First-principles data

r2SCAN gives an O atom (bonded to 2 In and 1 Zn; 2.83 Å from the defect) at interstitial H (charge -1; as H on metal; nearest metals Ga at 1.6 Å, In at 2.9 Å, Zn at 2.9 Å, In at 3.1 Å and Zn at 3.1 Å) in amorphous InGaZnO₄ with a low mass density of 4.75 g cm⁻³ (remark: not checked against measurements; a learned potential made the glass; the structure isn't a minimum in HSE06; usually not the lowest form at this charge; includes a lasting rearrangement of the glass; without the cell's charged background, about 0.2 eV higher per unit of positive charge; with the core hole its sign may differ) an initial-state O 1s binding-energy shift (relative to its element's mean in the defect-free film) of -0.32 eV and an initial-state O 1s binding-energy shift (relative to the same atom without the defect) of 0.06 eV.